Calculated properties

Formula & Theory & Remark & Result \\
\hline
F-43m InAs(110) on P-4m2 AlInAs2(100) [zincblende (110)], fit 3 & r²SCAN+rVV10 & - & work of separation 0.90 J/m²; shortest distance across 2.45 Å; interface dipole -0.19 eV \\
P-3m1 MgBr2(0001) on P-3m1 CaZn2P2(0001) & r²SCAN+rVV10 & - & work of separation 0.29 J/m²; shortest distance across 3.04 Å; interface dipole -0.90 eV \\
SrCaSn(001) covered by In(101) & r²SCAN+rVV10 & this method failed a lab check: work of separation & work of separation 1.20 J/m² \\
F-43m SiC(110) on Fm-3m PbF2(110) & r²SCAN+rVV10 & - & work of separation 2.25 J/m²; shortest distance across 1.71 Å; interface dipole 2.71 eV \\
Cd2GeAs4(001) covered by cubic LaAlO3(100) & r²SCAN+rVV10 & - & work of separation 0.93 J/m²; shortest distance across 2.19 Å; interface dipole -1.73 eV \\
MgGeAs2(110) covered by ZrGe(110) & r²SCAN+rVV10 & this method failed a lab check: work of separation & work of separation 1.50 J/m² \\
P63/mmc Sm(0001) on P4/mbm Mo3B2(100) & r²SCAN+rVV10 & - & work of separation 3.63 J/m²; shortest distance across 2.65 Å; contact potential -1.19 eV \\
Tb2O2Te(103) covered by MoSi2(001) & r²SCAN+rVV10 & this method failed a lab check: work of separation & work of separation 1.46 J/m² \\
Fe3Si(111) covered by Ta2AlC(0001) & r²SCAN+rVV10 & - & work of separation 5.01 J/m²; shortest distance across 2.47 Å; contact potential 0.33 eV \\
rhombohedral Ga2O3(01-12) covered by Ta2O5(100) & r²SCAN+rVV10 & - & work of separation 2.84 J/m²; shortest distance across 1.92 Å; interface dipole 1.00 eV \\
Zn2SnO4(001) [spinel (100)] covered by Rh2S3(100) & r²SCAN+rVV10 & - & work of separation 1.18 J/m²; shortest distance across 2.21 Å \\
P63/mmc InGaO3(0001) on I4/mmm Bi2O2Se(112) & r²SCAN+rVV10 & - & work of separation 0.99 J/m²; shortest distance across 1.88 Å; interface dipole 0.78 eV \\